transition-state theory on rev-vdW-DF2//r²SCAN+rVV10 predicts that HfCl4 adsorbed on a full inhibitor layer of 1,3-dimethylimidazol-2-ylidene (bound by IMe → C5H7N2* + ½ H2; 3.4 per nm²), less one molecule per cell, on clean (110) facet of W (1.48 nm² of surface per supercell) (remark: not checked against measurements; a better pose may have been missed; with estimated vibrations) has an Arrhenius activation energy for molecular desorption (250 °C) of 0.47 eV, a log10(k<sub>des</sub>/s⁻¹) for molecular desorption at 150 °C of 10.9, a log10(k<sub>des</sub>/s⁻¹) for molecular desorption at 250 °C of 12.0 and a log10(k<sub>des</sub>/s⁻¹) for molecular desorption at 350 °C of 12.7.
LAK on r²SCAN geometries gives an In atom (bonded to 5 O at 2.08 to 2.43 Å) in amorphous In-Ga-Zn oxide (In:Ga:Zn = 10:1:1) (defect-free, quenched sample 3) (remark: such values missed their lab check, which had only other elements; a learned potential made the glass) a quadrupole coupling constant C_Q of ¹¹⁵In of -229 MHz.
HSE06 + one-dimensional multiphonon theory gives a single vacancy paired with Ge at a substitutional site in Si (M<sub>tot</sub> = 1 μ_B at q = +1, M<sub>tot</sub> = 0 μ_B at q = 0) (remark: the spin is unsure; a lower electronic state was found; from an extrapolated curve; other routes probably dominate; such values missed their lab check badly, and real capture can be far faster) an electron trapping cross-section at 300 K, direct multiphonon mechanism, trap charge +1 before capture of 8.1e-18 cm², an electron trapping cross-section at 150 K, direct multiphonon mechanism, trap charge +1 before capture of 4.1e-20 cm², an electron trapping cross-section at 450 K, direct multiphonon mechanism, trap charge +1 before capture of 8.6e-17 cm², an electron capture coefficient C<sub>n</sub> at 300 K by direct multiphonon capture, initial charge state +1 of 1.7e-10 cm³/s and an activation energy of the electron capture cross-section near 300 K, charge state +1 of 0.17 eV.
RPBE//rev-vdW-DF2 gives the reaction Al(CH3)(Cp)* → Al(CH3)* + (Cp)* on Al/Sc-terminated Al3Sc(111) a forward activation barrier from the adsorbed reactant of 0.03 eV.
r²SCAN ΔSCF on r²SCAN+rVV10 geometries gives an O atom (bonded to C, and to Ta of the surface; O-C 1.28 Å, O-surface Ta 2.10 Å; one of 2 alike) of intact adsorbed Mo(CO)6 on bare cubic TaN(100), distorted (coverage 0.65 per nm²) (remark: not checked against measurements; the thin slab distorts; the surface is metastable, as it has a lower form; the slab is probably too thin, so it may be 0.4 eV off) an O 1s binding energy plus the adsorbate-free surface's work function, minus the 1s binding energy of O bonded to C in gaseous hexacarbonylmolybdenum of -4.88 eV, an initial-state part of the O 1s shift (relative to O bonded to C in gaseous hexacarbonylmolybdenum, after adding the adsorbate-free surface's work function) of -2.17 eV and a final-state (screening) part of the O 1s shift (relative to O bonded to C in gaseous hexacarbonylmolybdenum, after adding the adsorbate-free surface's work function) of -2.71 eV.
HSE06 hybrid DFT predicts that SrZnSb<sub>2</sub> (Pnma, No. 62) (relaxed using the r2SCAN functional, b the shortest axis and a the longest) (remark: without dispersion, so weakly bound layers or chains may lie too far apart; its Fermi surface is small, so slight doping could change this greatly) has an a-axis ρ₀λ figure of merit in the constant-mean-free-path approximation of 426 ×10⁻¹⁶ Ω m², a (ρ₀λ)_b, constant mean free path of 399 ×10⁻¹⁶ Ω m², a ρ₀λ product along c (constant mean free path approximation) of 403 ×10⁻¹⁶ Ω m² and a ρλ (constant λ, from direction-averaged σ) of 409 ×10⁻¹⁶ Ω m².
CCSD(T)//PBE0-D3(BJ) predicts that the gas-phase reaction GaHMe2 → GaHMe + Me (remark: not checked against measurements) has a bond dissociation energy at 298 K (as an enthalpy) of 319.2 kJ mol⁻¹.
transition-state theory on optB88-vdW//r²SCAN+rVV10 gives WF6 adsorbed on model SiOCH: methylated a-SiO<sub>2</sub>, 2.8 Si-CH<sub>3</sub> nm⁻², 1.4 OH nm⁻² (1.45 nm² supercell, gas pressure 10 Pa) (remark: not checked against measurements; one patch of a glass that a learned potential made; the slab may have a lower form) a log₁₀ of the equilibrium fractional surface coverage of the undissociated molecule at 250 °C, reactions excluded of -6.6.
HSE06 hybrid DFT predicts that a vacant O site near the boundary between a nitrided SiO<sub>2</sub> film and the polar faces of the 4H polytype of SiC (2.3 Å into the amorphous SiO2 from interface 2, the C face, (000-1), of 4H-SiC against nitrided SiO2, at a site bonded to 2 Si, Fermi level at the VBM of 4H-SiC, against O2 molecules) (remark: one site in one model; not checked against measurements) has a defect formation energy in charge state +1 of 4.94 eV and a defect formation energy in charge state 0 of 5.58 eV.
r²SCAN+rVV10 gives the reaction Si-C + H2O → Si-OH + H-C of one molecule with one Si-C bond in hydrogenated amorphous silicon carbonitride (a-SiCN:H, 21 at.% H, Si<sub>46</sub>N<sub>32</sub>C<sub>26</sub>H<sub>28</sub> cell) (for one representative 1.9 Å Si–C bond, attacked Si coordinated by 2 N and 2 C, leaving C by 2 H and 2 Si, at 107°, 110° and 112° to the breaking bond) (remark: barely checked against measurements; the glass is a bond-switching model; this glass's gap and easiest reactions may be those of defects; probably about 0.2 eV too low, to judge by coupled cluster on molecules) an energy of the activated complex relative to the free gas and the bare glass of 2.33 eV.
HSE06 on r²SCAN geometries gives a Ga atom (neighbours O at 1.81, 1.88 and 1.89 Å; nearest metal Ga at 3.29 Å; 1.84 Å from the defect) with the most spin in its sphere at an O vacancy (charge +1; the missing O was bonded to 2 In and 2 Ga; nearest metals Ga at 1.8 Å, Ga at 2.2 Å, In at 2.5 Å, In at 2.6 Å and In at 3.6 Å) in a-InGaO (In:Ga = 3:1) (remark: not checked against measurements; a learned potential made the glass; it may ionize in a larger cell; this method's Ga and In couplings were 30 to 70% too small in two measured radicals; the isotropic part lacks core polarization; this form is never the stable one in HSE06) a Ga-69 isotropic HFCC of 2331 MHz, a principal hyperfine parameter A<sub>ii</sub>(⁶⁹Ga), smallest by absolute value of 2259 MHz, an intermediate-magnitude principal component of the gallium-69 hyperfine interaction of 2261 MHz and a largest-magnitude principal value of the ⁶⁹Ga hyperfine tensor of 2472 MHz.
rev-vdW-DF2 predicts that the reaction cyclo[CH<sub>2</sub>CH<sub>2</sub>CH<sub>2</sub>CH<sub>2</sub>CH<sub>2</sub>CH]* → cyclo[CH<sub>2</sub>CH<sub>2</sub>CH<sub>2</sub>CH<sub>2</sub>CHCH]* + H* on Al-terminated RuAl(100) has a stretched C-H bond length in the TS geometry (bond breaking) of 1.88 Å, an imaginary frequency of the transition state (magnitude, rigid slab) of 413 cm⁻¹, a q<sub>ads</sub>(TS), net Bader charge of -0.89 e and a zero-point energy correction to the forward activation energy of -0.15 eV.
DD-RSH-CAM gives interstitial Al in 2H-WSe2 (P63/mmc) (remark: a lower state may be missing; this method missed its lab check) an ε(2+/+) − E<sub>v</sub> of 0.31 eV and an E<sub>c</sub> − ε(2+/+) of 1.20 eV.
a mean-field microkinetic model on optB88-vdW//rev-vdW-DF2 (worse than guessing on published processes) gives thermal ALD of Mo3Si on Si-terminated Mo3Si(110) from MoH2Cp2, then SiH2Cl2 (doses: 10 Pa for 2 s then 100 Pa for 10 s, with 5 s purges) (remark: this model missed its lab check; growth from the precursor alone may be false; the model has no sink for the precursor's carbon, so any that stays limits growth; some by-products' volatility is assumed; no growth of Mo3Si, with solid SiC favoured; that may be false, as this functional puts deposition too far uphill) a net GPC (Mo, 400 °C) of 0.014 atoms/nm² and a net GPC (Si, 400 °C) of 0.028 atoms/nm².
HSE06 hybrid DFT predicts that Fe at an interstitial site in monoclinic HfO<sub>2</sub> (remark: a lower state may be missing; this method missed its lab check on levels) has a free-to-bound emission linewidth at 300 K (hole capture in charge state +1) of 0.63 eV.
r²SCAN with semicore states predicts that an O atom (bonded to 1 In, 1 Ga and 2 Zn at 1.93 to 2.15 Å) in amorphous InGaZnO<sub>4</sub> (non-defective cell, melt-quench realization 3) (remark: such values missed their lab check; a learned potential made the glass) has a ¹⁷O quadrupolar coupling constant C_Q of 2.67 MHz.
transition-state theory with Eckart tunneling on r²SCAN-D4//ωB97X-D3(BJ) predicts that the gas-phase reaction of PtCl2(CO)2 with H2O giving the oxidative-addition product PtH(OH)Cl2(CO)2 (remark: the same calculation in ωB97M-V missed its lab check on rates; may be far slower at low pressure) has a log10 of the high-pressure-limit rate constant (cm³ molecule⁻¹ s⁻¹) at 100 °C of -47.0, a log10 of the high-pressure-limit rate constant (cm³ molecule⁻¹ s⁻¹) at 200 °C of -39.9, a log10 of the high-pressure-limit rate constant (cm³ molecule⁻¹ s⁻¹) at 300 °C of -35.3 and a log10 of the high-pressure-limit rate constant (cm³ molecule⁻¹ s⁻¹) at 400 °C of -31.9.
CCSD(T)//PBE0-D3(BJ) predicts that the gas-phase reaction P(OEt)3 → P(OH)(OEt)2 + C2H4 (remark: not checked against measurements) has a ΔH‡ (298 K), one step of 252.1 kJ mol⁻¹.
PBEsol on HSE06 geometries gives a Zn substitutional on Si in beta-Si<sub>3</sub>N<sub>4</sub> (P6<sub>3</sub>/m, No. 176) (charge -1, spin 1/2, about Cs symmetry, nucleus: N with 2 Si at 1.74 Å and 1 Zn at 1.99 Å, with the most spin) an isotropic ¹⁴N hfcc of 15.7 MHz, a ¹⁴N dipolar HFCC A<sub>dip</sub> (A∥ = A<sub>iso</sub> + 2A_dip) of 27.0 MHz, a ¹⁴N NQCC of 2.96 MHz and a net unpaired spin inside the atomic Voronoi polyhedron of 0.555 electrons.
r²SCAN-D4//ωB97X-D3(BJ) predicts that the fragmentation of gaseous SnCl(NH<sub>2</sub>)<sub>3</sub> into SnCl(NH<sub>2</sub>)<sub>2</sub> and NH<sub>2</sub>⁻ upon electron capture (remark: not checked against measurements) has a thermochemical threshold at 0 K of 2.24 eV.
ωB97X-D3(BJ) predicts that gaseous BMe2(NEtMe)⁺ (doublet, cation of: (ethylmethylamino)dimethylborane) has a B–C distance (center to ligand) of 1.555 Å, an internuclear separation R(B–N) of 1.509 Å, a bond angle ∠(C–B–C) of 127 °, a smallest C–B–N valence angle of 116 ° and a largest C–B–N bond angle of 117 °.
r²SCAN-D4/SMD//B3LYP-D4 predicts that the aqueous cleavage of the Si-O bond of Si(OSi(OH)3)2F-OSi(OH)3 (a cluster model of SiO2) by F⁻ (3 further explicit waters, etchant at 1 mol/L, associative path) (remark: this method missed its lab check; the change with temperature is unreliable) has a log10 of the Eyring rate constant per bond (s⁻¹) at 80 °C and 1 M etchant of 2.0.
r²SCAN+rVV10//rev-vdW-DF2 gives CH<sub>3</sub>NC(CH<sub>3</sub>)(O)NCH<sub>3</sub>* → CH<sub>3</sub>NC(CH<sub>3</sub>)O* + CH<sub>3</sub>N* on Ni(111) (remark: not checked against measurements) a ΔE<sub>rxn</sub> (species adsorbed separately) of -1.61 eV.
CCSD(T)//ωB97X-D3(BJ) gives gaseous GaEt2Cl (name: chlorodiethylgallium) an ionisation energy (vertical) of 9.55 eV.